[HSE] VW2CN2 (C2, #5), under 10 GPa: theoretical electronic band gap = 0.00 eV
[DFT-LDA] Cd2Zn3Te5 (R3m, #160): cell volume per atom = 29.8 Å^3/atom
[SCAN+rVV10] HgHfF6 (R-3, #148) (remark: doubtful: it relaxed to a cell whose proportions differ from the given one's by over 8%): electron band mass = 0.71 mₑ
[r²SCAN] ZnZr2Sn (I4/mmm, #139), using the MgZr2Sn cell parameters: phonon contribution to the basal-plane electrical resistivity at 300 K = 19.16 micro-ohm cm, e-ph resistivity at 300 K (I ∥ c) = 56.78 micro-ohm cm, EPC constant λ = 0.515, electron mean free path λ (300 K) = 6.476 nm
[WC] TaAl (P4/nmm): DOS within ~0.2 eV of E_F = 0.633 states/eV per atom, average Fermi velocity = 4.723 10⁵ m/s
[r²SCAN] Co6Zn3Sn2Pb (Immm, #71): formation energy = 0.20 eV atom⁻¹
[PBEsol+DMFT] NiCu3In2 (P-3m1, #164): largest local d moment surviving at long times in the paramagnet = 0.053 μ_B, largest instantaneous d-shell magnetic moment = 0.941 μ_B, quasiparticle mass renormalisation = 1.140
[GGA-PBEsol] CuSb2 (Pnnm, #58): DOS within ~0.2 eV of E_F = 0.461 states/eV per atom
[GGA-PBEsol] CdHg2SnTe4 (I-4, #82): theoretical electronic band gap = 0.16 eV
[MS0] HfTiSe4 (P21, #4): cell volume per atom = 22.2 Å^3/atom
[PBEsol+SOC] BaCu3O4 (Cmmm, #65): DOS within ~0.4 eV of E_F = 0.335 states/eV per atom, largest atomic spin magnetic moment = 0.208 μ_B, maximum absolute m_orb over all atomic sites = 0.011 μ_B
[WC] TaAuAl (I4mm): DOS within ~0.2 eV of E_F = 0.540 states/eV per atom, average Fermi velocity = 4.068 10⁵ m/s
[r²SCAN] Ru3Rh2Pt (P3m1): bulk resistivity × MFP, c direction = 9.296 10⁻¹⁶ Ω m²
[r²SCAN+rVV10] D022 VNi3, +3.38% [100]/[001] shear strain: DOS within ~0.2 eV of E_F = 0.609 states/eV per atom, average Fermi velocity = 2.930 10⁵ m/s, E(ε) − E(0) = 6.020 meV per atom, shear stress τ = 5.293 GPa
[r²SCAN] CoPdNi2N (P4/mmm, #123): cell volume per atom = 10.8 Å^3/atom
[GGA-PBEsol] Cs2Be2Br5Cl (Cm): cell volume per atom = 32.2 Å^3/atom
[SevenNet-l3i5 (machine-learned potential)] Cs2ZnCl5 (P4/mmm, #123): bulk elastic modulus = 10 GPa
[mBEEF] K2NaBi (F-43m, #216): directionally averaged hole effective mass (harmonic mean) = 0.214 mₑ
[WC] MgHgTe2 (P3m1, #156): cell volume per atom = 34.0 Å^3/atom
[r²SCAN+SOC] Al4BNAs4 (R3m), on the lattice of Al4BNP4 (remark: doubtful: the gap is so narrow that the bands may be crossed or inverted): theoretical direct gap E_g,dir = 0.096 eV
[GGA-PBEsol] BaNiSnGe2 (I4mm, #107): lowest zone-center optical phonon frequency (negative if imaginary) = 88.91 cm-1, phonon contribution to the basal-plane electrical resistivity at 300 K = 14.78 micro-ohm cm, e-ph resistivity at 300 K (I ∥ c) = 25.89 micro-ohm cm, EPC constant λ = 0.336, electron mean free path λ (300 K) = 9.680 nm
[r²SCAN] 2H-Si, (10-10) plane strained biaxially by +1.5%: lattice parameter c = 6.430 Å, mass per unit volume = 2.265 g/cm^3, mean NN distance = 2.356 Å, shortest Si–X distance (X in the first shell) = 2.356 Å, maximum first-shell Si–neighbour separation r_max = 2.398 Å, strain perpendicular to the (10-10) plane = -0.630 %; vs measured: unstrained Si (Si(IV), hexagonal hP4, P63/mmc): a = 3.8, c = 6.28 Å (293 K, metastable phase); unstrained Si (α): density 2.33 g/cm³ (298 K)
[OFR2] Mg4TaNbN6 (Cm, #8): directionally averaged hole effective mass (harmonic mean) = 1.816 mₑ
[SevenNet-l3i5 (machine-learned potential)] V5Al (Cmmm, #65), using the Nb5Al cell parameters (remark: without LO-TO splitting): highest optical phonon frequency at Γ = 213 cm-1
[MACE-MPA-0+D3(BJ) (machine-learned potential)] HfNI (P4/nmm, #129): cell volume per atom = 21.8 Å^3/atom
[PBEsol+SOC] Na2MoOBr5 (I4mm, #107) (remark: not the ground state): net spin moment = 0.11 Bohr magnetons per atom
[RPA@r²SCAN] PdAl2 (Fm-3m, #225): formation energy = -0.63 eV atom⁻¹
[PBEsol+SOC] Eu2Pd4AsP3 (Amm2, #38): DOS within ~0.2 eV of E_F = 1.076 states/eV per atom, largest atomic spin magnetic moment = 6.411 μ_B, maximum absolute m_orb over all atomic sites = 0.445 μ_B
[r²SCAN+rVV10] AlBN2 (Pm, #6), (100) plane strained biaxially by +1.5%: E(ε) − E(0) = 3.706 meV per atom, mean in-plane stress (negative in compression) = 4.385 GPa
[TPSS] Li2CdSiSe3Te (Cm, #8): electron band mass = 0.19 mₑ
[HSEsol] HgMg3S2Te2 (P3m1, #156): cell volume per atom = 27.7 Å^3/atom
[SevenNet-l3i5 (machine-learned potential)] LiCaAs (P4/nmm, #129) (remark: doubtful: it relaxed to a cell whose proportions differ from the given one's by over 8%): cell volume per atom = 27.2 Å^3/atom